| crystal | system | functional | remark | ΔE_B(Hf 4f7/2) relative to the substrate line [eV] | initial-state contribution to the Hf 4f7/2 core-level shift relative to the substrate peak [eV] | relaxation contribution to the Hf 4f7/2 chemical shift with respect to the substrate peak [eV] |
|---|---|---|---|---|---|---|
| hydroxylated (-111) face of monoclinic-phase HfO2 bearing 2.3 terminal and 2.3 bridging OH groups per square nanometer | surface Hf atom (bonded to 6 O, and to N of the adsorbate; 1.8 Å below the adsorbate-free surface's top heavy atom; one of 2 alike) beside the adsorbed product of the step O-H* + HfCp(NMe2)3 → O-Hf(NMe2)3* + CpH, surface concentration Γ = 0.76 nm⁻² | r²SCAN ΔSCF on r²SCAN+rVV10 geometries | its lab check passed, but had no case like this; the product may have lower forms; less sure for a transition metal in a compound | -0.03 | -0.01 | -0.02 |